First-principles data

triclinic SnZrVWS8 [P-1, triclinic]
functional: DFT-PBEsol
density of states within about 0.4 eV of the Fermi level: 0.464 states/eV per atom
shear modulus (Hill average): 27.22 GPa
Young's modulus (Hill average): 66.08 GPa
Poisson's ratio (Hill average): 0.214
longitudinal speed of sound in a polycrystal: 3.990 km/s
transverse speed of sound in a polycrystal: 2.408 km/s

MgCd3In2Bi2 [Fmmm]
functional: optB88-vdW
density of states within about 0.4 eV of the Fermi level: 0.427 states/eV per atom